Cs2MoIO4F5 (Cmc21) by DFT-r2SCAN -> number of electrons in occupied 5p states per Cs atom 6.0, occupied Cs 5p band center relative to the valence band maximum -5.01 eV, number of electrons in occupied 4d states per Mo atom 3.3, occupied Mo 4d band center relative to the valence band maximum -3.58 eV, number of electrons in occupied 5p states per I atom 2.1, occupied I 5p band center relative to the valence band maximum -5.01 eV
Ca6N3HCl2 (P-3m1, trigonal) by DFT-HSE06 -> calculated bandgap 3.28 eV
SrCu3Ge (P4/nmm, tetragonal) by DFT-r2SCAN -> electric field gradient (EFG) Vzz at strontium nuclei 0.46 ×10²¹ V/m², η of the EFG at Sr 0.00, magnitude of e²qQ/h at the Sr site 3.36 MHz, highest NQR transition frequency for Sr 0.560 MHz, electric field gradient (EFG) Vzz at germanium nuclei 3.87 ×10²¹ V/m², η of the EFG at Ge 0.00
MgRuF6 (R-3, rhombohedral), 99Ru Mössbauer resonance by DFT-r2SCAN -> Ru isomer shift δ (vs. Ru metal) -0.34 mm/s, Ru quadrupole coupling constant 1.94 mm/s, electric field gradient (EFG) Vzz at ruthenium nuclei 25.1 ×10²¹ V/m², η of the EFG at Ru 0.04